Calculated properties

BaAl$_2$Si$_2$ [I4/mmm]; DFT (r2SCAN); Tc with μ* = 0.10: 0.00 K; Tc with μ* = 0.16: 0.00 K
BiMgO$_3$ [R3], n-type conduction; r2SCAN+SOC (remark: The undoped crystal's own electrons and holes change the coefficient by 10 μV/K or more up to 10¹⁸ per cm³ at 900 K, and the second set's often at heavier doping and lower temperature too. Those values hang on the gap, and on giving electrons and holes the same relaxation time. r2SCAN usually makes a gap too narrow. HSE06 gives these bands a gap of 1.97 eV); thermoelectric power at 900 K and a carrier density of 1e+18 cm⁻³: -654 μV K⁻¹; thermoelectric power at 900 K and a carrier density of 1e+19 cm⁻³: -492 μV K⁻¹; thermoelectric power at 900 K and a carrier density of 1e+20 cm⁻³: -298 μV K⁻¹; thermoelectric power at 900 K and a carrier density of 1e+21 cm⁻³: -124 μV K⁻¹